Calculated properties

distorted form of the adsorbate-free c-TaN(100) surface, surface Ta atom (bonded to 5 N, and to Cl of the adsorbate; 0.6 Å below the adsorbate-free surface's top heavy atom; one of 2 alike) beside intact adsorbed AlCl3, at a coverage of 0.65/nm² | r²SCAN ΔSCF on r²SCAN+rVV10 geometries (remark: its lab check passed, but had no case like this; the thin slab distorts; the surface is metastable, as it has a lower form; the slab is probably too thin, so it may be 0.4 eV off) | tantalum 4f7/2 core-electron binding energy shift (ΔCEBE) from the same level in the substrate -0.11 eV | initial-state Ta 4f7/2 chemical shift referenced to the substrate signal -0.21 eV | Ta 4f7/2 final-state shift vs. the substrate line 0.10 eV